Calculated properties

According to PET-OMat-S (machine-learned potential), HfIr2NiSi4 (Pm) has a heat of formation of -0.43 eV/atom.
At the PBE level, BaPbAsI (Pmm2) shows a unit-cell parameter a of 4.503 angstrom, a b of 5.456 angstrom, a c lattice constant of 8.382 angstrom, a density of 4.405 g/cm³ and a mean distance to the closest neighbouring atom of 3.063 angstrom.
According to r2SCAN, Co3TeF12 (I4/mmm) has a maximum site-projected spin moment of 3.170 μB.
At the r2SCAN level, NiAg3 (P4/mmm) shows a Fermi-surface average of vF of 5.787 10⁵ m/s.